Compound & Symmetry & System & Functional & Substitution energy [eV] \\
\hline
CoPdSi & P-62m & Al substituting for Si (next to 6 Co and 3 Pd), 1 in 9 & PET-OMat-S (machine-learned potential) & 0.8 \\
GaAlNAs & R3m & S substituting for As, 1 in 7 & DFT-PBE & -1.6 \\
trigonal ordered HfSe$_{1.5}$Te$_{0.5}$ & P3m1 & chlorine on the selenium site (site 1 of 3), substituted fraction x = 1/12 & rev-vdW-DF2 & -0.8 \\
orthorhombic ordered Cd$_{0.875}$Hg$_{0.125}$Se$_{0.75}$Te$_{0.25}$ & Amm2 & arsenic on the selenium site (site 4 of 4), substituted fraction x = 1/12 & DFT-PBEsol & 1.9 \\